Calculated properties

With r2SCAN+rVV10, we obtain for a film of Cmcm ScSi(111) on C2/m Ni3Sn4(100) a shortest interfacial contact distance of 2.20 Å.

Calculations on a film of Im-3m Fe(111) on Fm-3m Co2FeAl(111), coincidence cell 2 with r2SCAN+rVV10 yield a shortest interfacial contact distance of 2.40 Å.

Calculations on a film of Fd-3m LaPt2(110) on Pmc2_1 AlGaN2(100) [wurtzite (11-20)] with r2SCAN+rVV10 yield a shortest interfacial contact distance of 2.20 Å and an interface dipole barrier of -0.896 eV.

Calculations on a film of P6_3/mmc Zr(0001) on Fm-3m Li3Sb(111) with r2SCAN+rVV10 yield a shortest interfacial contact distance of 2.88 Å and an interface dipole barrier of 1.82 eV.

Calculations on a film of Fm-3m Pt(110) on Fm-3m HgF2(110) with r2SCAN+rVV10 yield a shortest interfacial contact distance of 2.15 Å and an interface dipole barrier of -0.395 eV.

With r2SCAN+rVV10, we obtain for a film of Im-3m Fe(100) on Fd-3m ZnAl2O4(100) a shortest interfacial contact distance of 1.83 Å and an interface dipole barrier of -3.08 eV.

Calculations on R-3m MoB2(01-12) on P42/mnm SnO2(110) with r2SCAN+rVV10 yield a shortest interfacial contact distance of 1.46 Å and an interface dipole barrier of -1.64 eV.

Calculations on a film of P-3m1 Ti2O(10-10) on Fm-3m CdO(100) with r2SCAN+rVV10 yield a shortest interfacial contact distance of 1.80 Å and an interface dipole barrier of 0.0248 eV.

Calculations on a film of Fm-3m Al(100) on P4/nmm LaOCl(001), coincidence cell 2 with r2SCAN+rVV10 yield a shortest interfacial contact distance of 3.27 Å and an interface dipole barrier of 0.177 eV.

With r2SCAN+rVV10, we obtain for a film of P6_3/mmc V2AlC(0001) on P6_3/m Si3N4(10-10), coincidence cell 2 a shortest interfacial contact distance of 2.03 Å and an interface dipole barrier of -0.553 eV.

With r2SCAN+rVV10, we obtain for Im-3m V(110) on P63mc AlN(11-20), fit 2 a shortest interfacial contact distance of 1.98 Å and an interface dipole barrier of 1.64 eV.

Calculations on a film of Pm-3m FeNi3(110) on F-43m BeS(110) with r2SCAN+rVV10 yield a shortest interfacial contact distance of 2.18 Å and an interface dipole barrier of -0.235 eV.

Calculations on a film of Cmcm HfGe2(010) on R-3c InF3(10-14), coincidence cell 2 with r2SCAN+rVV10 yield a shortest interfacial contact distance of 1.94 Å and an interface dipole barrier of -1.11 eV.

Calculations on a film of Fd-3m LaPt2(100) on Fm-3m NaCl(100) with r2SCAN+rVV10 yield a shortest interfacial contact distance of 2.98 Å and an interface dipole barrier of 1.07 eV.

With r2SCAN+rVV10, we obtain for a film of I-43d Y2C3(100) on Fm-3m CaS(100) a shortest interfacial contact distance of 2.54 Å and an interface dipole barrier of 0.395 eV.

With r2SCAN+rVV10, we obtain for a film of Pmmn Cu3Al(100) on R-3m B6O(10-11) a shortest interfacial contact distance of 1.83 Å and an interface dipole barrier of -0.490 eV.

With r2SCAN+rVV10, we obtain for a film of Fd-3m ZrMo2(100) on P4_2/mnm MgSb2O6(001), coincidence cell 2 a shortest interfacial contact distance of 1.95 Å and an interface dipole barrier of -1.43 eV.

Calculations on Cmcm Nb2B3(010) on P63mc AlN(11-20), fit 2 with r2SCAN+rVV10 yield a shortest interfacial contact distance of 2.24 Å and an interface dipole barrier of 0.383 eV.

With r2SCAN+rVV10, we obtain for a film of P2_1/c Pd7Se2(10-1) on Pnma MoO3(100) a shortest interfacial contact distance of 2.10 Å and an interface dipole barrier of -1.56 eV.

With r2SCAN+rVV10, we obtain for a film of P6/mmm ZrB2(10-11) on F-43m GaP(110) a shortest interfacial contact distance of 1.95 Å and an interface dipole barrier of -0.489 eV.

With r2SCAN+rVV10, we obtain for Fm-3m Co2FeAl(111) on Fm-3m CaF2(111) a shortest interfacial contact distance of 1.91 Å and an interface dipole barrier of 1.83 eV.

With r2SCAN+rVV10, we obtain for Fm-3m NbC(100) on R-3 BaSnF6(10-10) a shortest interfacial contact distance of 2.13 Å and an interface dipole barrier of -0.550 eV.

Calculations on Fm-3m SrO(100) on Fd-3m C(100) with r2SCAN+rVV10 yield a shortest interfacial contact distance of 2.98 Å and an interface dipole barrier of -1.10 eV.

With r2SCAN+rVV10, we obtain for a film of Pnma Ni2Si(001) on R-3c InF3(10-14) a shortest interfacial contact distance of 1.61 Å and an interface dipole barrier of -2.71 eV.

Calculations on a film of Pm-3m LaB6(111) on Fm-3m SrCl2(111) with r2SCAN+rVV10 yield a shortest interfacial contact distance of 3.16 Å and an interface dipole barrier of 0.0764 eV.

With r2SCAN+rVV10, we obtain for P4/mmm CoPt(100) on P42/nmc ZrO2(100) a shortest interfacial contact distance of 1.93 Å and an interface dipole barrier of 1.09 eV.

With r2SCAN+rVV10, we obtain for a film of P6_322 Ni3N(0001) on F-43m AlSb(111)B, coincidence cell 2 a shortest interfacial contact distance of 2.30 Å and an interface dipole barrier of 0.494 eV.

With r2SCAN+rVV10, we obtain for R-3m PdCoO2(01-12) on P63mc InN(11-20) a shortest interfacial contact distance of 1.98 Å and an interface dipole barrier of 0.424 eV.

Calculations on a film of Fm-3m PbF2(111) on P4_32_12 SiO2(100) with r2SCAN+rVV10 yield a shortest interfacial contact distance of 1.60 Å.

With r2SCAN+rVV10, we obtain for P63/mmc Ti2AlC(0001) on C2/m In2Ge2O7(110) a shortest interfacial contact distance of 1.98 Å and an interface dipole barrier of 0.172 eV.

With r2SCAN+rVV10, we obtain for Pm-3m SrTiO3(100) on F-43m SiC(100), fit 2 a shortest interfacial contact distance of 1.66 Å.

With r2SCAN+rVV10, we obtain for a film of P-3m1 Ag2F(10-10) on I4_1/amd ZrSiO4(110) a shortest interfacial contact distance of 2.05 Å and an interface dipole barrier of -0.866 eV.